compound, symmetry, method, average DOS within approximately ±0.2 eV of the Fermi level [states/eV per atom], mean Fermi velocity ⟨vF⟩ [10⁵ m/s]
tetragonal SiGa, I-4m2, LDA, 0.412, 11.95